Computed values

Task: estimate the r2SCAN+rVV10//rev-vdW-DF2 result for the reaction Ru(acac)3(g) + 57/2 O3(g) → Ru(s) + 9 CO2(g) + 6 CO(g) + 57/2 O2(g) + 21/2 H2O(g) (acac: acetylacetonate) (remark: this method missed its lab check, putting depositions too far uphill).
Answer: reaction energy (electronic) -101.81 eV, reaction Gibbs energy at 200 °C with all gaseous species at partial pressures of 1 bar -119.26 eV, reaction Gibbs energy at 300 °C with all gaseous species at partial pressures of 1 bar -122.88 eV and reaction Gibbs energy at 400 °C with all gaseous species at partial pressures of 1 bar -126.42 eV

Task: estimate the RPBE//rev-vdW-DF2 result for the reaction 4 CoAl(s) + Co(Me-amd)2(g) → 4 AlN(s) + 5 Co(s) + 7/2 C(s) + 9/2 CH4(g) (Me-amd: N,N'-dimethylacetamidinate) (remark: this method missed its lab check, putting depositions too far uphill).
Answer: reaction energy (electronic) -9.75 eV, reaction Gibbs energy at 200 °C with all gaseous species at partial pressures of 1 bar -11.52 eV, reaction Gibbs energy at 300 °C with all gaseous species at partial pressures of 1 bar -11.81 eV and reaction Gibbs energy at 400 °C with all gaseous species at partial pressures of 1 bar -12.09 eV

Q: What does rev-vdW-DF2 give for the reaction WOCl4(g) + 5 SiH4(g) → WSi2(s) + 2 SiCl2(g) + SiO(g) + 10 H2(g) (remark: this method missed its lab check, putting depositions too far uphill)?
A: The reaction energy (electronic) is 0.89 eV, the reaction Gibbs energy at 200 °C with all gaseous species at partial pressures of 1 bar is -3.51 eV, the reaction Gibbs energy at 300 °C with all gaseous species at partial pressures of 1 bar is -4.34 eV and the reaction Gibbs energy at 400 °C with all gaseous species at partial pressures of 1 bar is -5.19 eV.

Q: What does RPBE//rev-vdW-DF2 give for the reaction Co(CO)3(NO)(g) + 2/3 Si3H8(g) → CoSi2(s) + 3 CO(g) + 1/6 H2(g) + NH3(g) + H2O(g) (remark: this method missed its lab check, putting depositions too far uphill)?
A: The reaction energy (electronic) is -1.96 eV, the reaction Gibbs energy at 200 °C with all gaseous species at partial pressures of 1 bar is -3.78 eV, the reaction Gibbs energy at 300 °C with all gaseous species at partial pressures of 1 bar is -4.20 eV and the reaction Gibbs energy at 400 °C with all gaseous species at partial pressures of 1 bar is -4.61 eV.

Q: What does RPBE//rev-vdW-DF2 give for TiSi2(s) formation via TiCl4(g) + 4 SiH3N(CH3)2(g) → TiSi2(s) + 4 CH3NCH2(g) + 2 SiCl2(g) + 8 H2(g) (remark: this method missed its lab check, putting depositions too far uphill)?
A: The reaction energy (electronic) is 7.69 eV, the reaction Gibbs energy at 200 °C with all gaseous species at partial pressures of 1 bar is 1.22 eV, the reaction Gibbs energy at 300 °C with all gaseous species at partial pressures of 1 bar is 0.08 eV and the reaction Gibbs energy at 400 °C with all gaseous species at partial pressures of 1 bar is -1.06 eV.

Q: What does RPBE//rev-vdW-DF2 give for the reaction Ir(CH2CHCHCH2)Cp(g) + 47/2 N2O(g) → Ir(s) + 9 CO2(g) + 47/2 N2(g) + 11/2 H2O(g) (remark: this method missed its lab check, putting depositions too far uphill)?
A: The reaction energy (electronic) is -58.80 eV, the reaction Gibbs energy at 200 °C with all gaseous species at partial pressures of 1 bar is -69.46 eV, the reaction Gibbs energy at 300 °C with all gaseous species at partial pressures of 1 bar is -71.48 eV and the reaction Gibbs energy at 400 °C with all gaseous species at partial pressures of 1 bar is -73.54 eV.

Task: estimate the RPBE//rev-vdW-DF2 result for the reaction Mo(CH2CHCHCH2)3(g) + 3 CH3CH2OH(g) → Mo(s) + 3 CH3CHO(g) + 6 C2H4(g) (remark: this method missed its lab check, putting depositions too far uphill).
Answer: reaction energy (electronic) 0.99 eV, reaction Gibbs energy at 200 °C with all gaseous species at partial pressures of 1 bar -3.75 eV, reaction Gibbs energy at 300 °C with all gaseous species at partial pressures of 1 bar -4.63 eV and reaction Gibbs energy at 400 °C with all gaseous species at partial pressures of 1 bar -5.49 eV

Task: estimate the rev-vdW-DF2 result for the reaction 6 Al(N(CH3)2)3(g) + 1/2 [ScI3]2(g) → Al3Sc(s) + 3 AlI(g) + 18 CH3NCH2(g) + 9 H2(g) (remark: this method missed its lab check, putting depositions too far uphill).
Answer: reaction energy (electronic) 30.61 eV, reaction Gibbs energy at 200 °C with all gaseous species at partial pressures of 1 bar 10.37 eV, reaction Gibbs energy at 300 °C with all gaseous species at partial pressures of 1 bar 6.84 eV and reaction Gibbs energy at 400 °C with all gaseous species at partial pressures of 1 bar 3.30 eV

Task: estimate the RPBE//rev-vdW-DF2 result for the reaction 2 RuCl4(g) + 17 SiH2Cl2(g) → Ru2Si3(s) + 14 SiHCl3(g) + 10 H2(g) (remark: this method missed its lab check, putting depositions too far uphill).
Answer: reaction energy (electronic) -12.20 eV, reaction Gibbs energy at 200 °C with all gaseous species at partial pressures of 1 bar -13.96 eV, reaction Gibbs energy at 300 °C with all gaseous species at partial pressures of 1 bar -14.25 eV and reaction Gibbs energy at 400 °C with all gaseous species at partial pressures of 1 bar -14.57 eV

Task: estimate the r2SCAN+rVV10//rev-vdW-DF2 result for the reaction 55 TiAl(s) + Ti(N(CH3)2)3Cp(g) → 55/2 TiAl2(s) + 3 Ti2N(s) + 23/2 TiH2(s) + 11 TiC(s) (remark: this method missed its lab check, putting depositions too far uphill).
Answer: reaction energy (electronic) -40.41 eV, reaction Gibbs energy at 200 °C with all gaseous species at partial pressures of 1 bar -38.88 eV, reaction Gibbs energy at 300 °C with all gaseous species at partial pressures of 1 bar -38.15 eV and reaction Gibbs energy at 400 °C with all gaseous species at partial pressures of 1 bar -37.46 eV

Task: estimate the rev-vdW-DF2 result for the reaction Mo(s) + MoCl4(g) → 2 MoCl2(s) (remark: this method missed its lab check, putting depositions too far uphill).
Answer: reaction energy (electronic) -2.56 eV, reaction Gibbs energy at 200 °C with all gaseous species at partial pressures of 1 bar -1.34 eV, reaction Gibbs energy at 300 °C with all gaseous species at partial pressures of 1 bar -1.11 eV and reaction Gibbs energy at 400 °C with all gaseous species at partial pressures of 1 bar -0.87 eV

Task: estimate the r2SCAN+rVV10//rev-vdW-DF2 result for the reaction 5 Al(C2H5)3(g) + TiI4(g) → TiAl(s) + 4 Al(C2H5)2I(g) + 7/2 C2H4(g) + 7/2 C2H6(g) (remark: this method missed its lab check, putting depositions too far uphill).
Answer: reaction energy (electronic) -0.19 eV, reaction Gibbs energy at 200 °C with all gaseous species at partial pressures of 1 bar -3.40 eV, reaction Gibbs energy at 300 °C with all gaseous species at partial pressures of 1 bar -4.04 eV and reaction Gibbs energy at 400 °C with all gaseous species at partial pressures of 1 bar -4.66 eV